DFT results

La2Rh4Sb3Zr (space group P-4m2) was studied in r²SCAN, where its La 5d projected DOS at the Fermi level (states/eV per La atom) equals 0.78, its La 4f projected DOS at the Fermi level (states/eV per La atom) equals 0.10, its Zr 4d projected DOS at the Fermi level (states/eV per Zr atom) equals 1.24, its Rh 4d projected DOS at the Fermi level (states/eV per Rh atom) equals 0.61, its Sb 5s projected DOS at the Fermi level (states/eV per Sb atom) equals 0.035 and its Sb 5p projected DOS at the Fermi level (states/eV per Sb atom) equals 0.37.

Sr2MgMoO6 (space group P21/c) was studied in r²SCAN, where its conduction-band effective mass along b equals 1.1 mₑ, its electron mass 2° off the a-axis equals 1.2 mₑ and its electron effective mass me* at 2° from the (001) normal equals 1.7 mₑ.

Mg2O6SnV (space group P1) was studied in r²SCAN+U, where its valence band edge splitting ΔEv between spin channels equals 1.47 eV and its energy separation between the spin-up and spin-down conduction band minima equals 0.71 eV.

C10H10Br2HgN6O2 (space group P-1) was studied in r²SCAN+rVV10, where its electron density-of-states effective mass equals 8.8 mₑ, its effective DOS Nc (T = 300 K) equals 6.6e+20 cm^-3, its energy offset of the second conduction band from the first equals 0.01 eV, its hole eff. mass equals 1.0 mₑ, its mdh* equals 2.1 mₑ and its effective density of states at the valence band edge at room temperature equals 7.6e+19 cm^-3.

YIr2Al10 (space group Cmcm) was studied in r²SCAN, where its mean atoms-in-molecules (AIM) basin volume for Y equals 15.6 Å³, its mean atoms-in-molecules (AIM) basin volume for Ir equals 40.0 Å³ and its mean atoms-in-molecules (AIM) basin volume for Al equals 11.3 Å³.

Within r²SCAN+rVV10, LiB2N2H11 (space group P21/c) is found to have a N–H nearest-neighbor distance of 1.02 Å, a B–H nearest-neighbor distance of 1.21 Å and a Li–H nearest-neighbor distance of 1.95 Å.

Within r²SCAN, A15 Mo3Si (space group Pm-3n) (remark: metallic, and in good metals electrons carry most of the heat) is found to have a κel at room temperature from the Wiedemann–Franz relation of 56 W/m-K, a K/G of 1.90, a longitudinal wave velocity of 7.09 km/s, a transverse wave speed cT of 3.94 km/s, a Debye sound velocity vD of 4.39 km/s, a Debye temperature θD of 535 K and a κph,min of 1.4 W/m-K. When Mo3Si (Pm-3n) is measured, the Debye temperature is 450 K.

Ga2In5Sn4 (space group P2/m) was studied in r²SCAN, where its In 5s projected DOS at the Fermi level (states/eV per In atom) equals 0.11, its In 5p projected DOS at the Fermi level (states/eV per In atom) equals 0.29, its Ga 4s projected DOS at the Fermi level (states/eV per Ga atom) equals 0.12, its Ga 4p projected DOS at the Fermi level (states/eV per Ga atom) equals 0.27, its Sn 5s projected DOS at the Fermi level (states/eV per Sn atom) equals 0.078 and its Sn 5p projected DOS at the Fermi level (states/eV per Sn atom) equals 0.41.

Ba9S2Br14 (space group P-3) was studied in r²SCAN+rVV10, where its mean atoms-in-molecules (AIM) basin volume for Ba equals 28.3 Å³, its mean atoms-in-molecules (AIM) basin volume for S equals 38.5 Å³ and its mean atoms-in-molecules (AIM) basin volume for Br equals 42.3 Å³.

CuNbO3 (space group R-3) was studied in r²SCAN, where its electron density-of-states effective mass equals 12 mₑ, its effective DOS Nc (T = 300 K) equals 9.8e+20 cm^-3, its energy offset of the second conduction band from the first equals 0.09 eV, its hole eff. mass equals 9.2 mₑ, its mdh* equals 22 mₑ and its effective density of states at the valence band edge at room temperature equals 2.7e+21 cm^-3.

Within r²SCAN, CoRuSb6 (space group C2/m) is found to have an E_f of -0.14 eV/atom.

C6H18Cl4P2Si (space group P2_1/c) was studied in HSE06, where its theoretical Eg (direct) equals 5.55 eV and its theoretical band gap with SOC equals 5.54 eV.

Within r²SCAN+rVV10, Au2GeInTe4 (space group I-4) is found to have an ε2 at 3 eV excluding the intraband (Drude) term of 10 and an ε2 at 5 eV excluding the intraband (Drude) term of 7.7.

Within r²SCAN, Zr4CoBi (space group P21/m) is found to have an E_f of -0.27 eV/atom.

Within r²SCAN+rVV10, O4STe (space group C2/c) is found to have a calculated density of 3.32 g/cm^3.

AlPdTi2 (space group Cmmm) was studied in r²SCAN, where its small-sphere absorption in water over the 400–700 nm range equals 17 μm²/μm³ and its small-sphere absorption in water over the 700–1350 nm range equals 5.0 μm²/μm³.

Within r²SCAN+U, Bi2MnScO6 (space group C2/c) is found to have a 3d orbital population per Sc atom (occupied states) of 1.2, a band center ε_3d − E_VBM of occupied Sc states of -3.34 eV, a 2p orbital population per O atom (occupied states) of 5.0 and a band center ε_2p − E_VBM of occupied O states of -2.85 eV.

Within r²SCAN, OsTb3 (space group Pnma) (remark: 4f levels left out) is found to have a theoretical band gap with SOC of 0.00 eV.

YRuSn (space group P4/nmm) was studied in r²SCAN, where its D(EF) equals 0.65 per eV per atom.

Within r²SCAN+rVV10, YSnOSe2 (space group P4/nmm) is found to have a DOS at the Fermi level (SOC included) of 0.12 per eV per atom.

Within r²SCAN, SrZrPd2Sb2 (space group P-3m1) is found to have a volume per atom of 23.7 Å³ per atom.

CaLa2RuSr (space group P4/mmm) was studied in r²SCAN, where its volume per atom equals 36.7 Å³ per atom.

CoGaSn (space group F-43m) was studied in r²SCAN, where its E_f equals 0.00 eV/atom.

Within r²SCAN, AuGa4Pd3Y2 (space group P-4m2) is found to have an elastic stiffness constant C11 of 134 GPa, an elastic stiffness constant C12 of 92.4 GPa, an elastic stiffness constant C13 of 117 GPa, an elastic stiffness constant C33 of 138 GPa, an elastic stiffness constant C44 of 35.9 GPa and an elastic stiffness constant C66 of 23.3 GPa.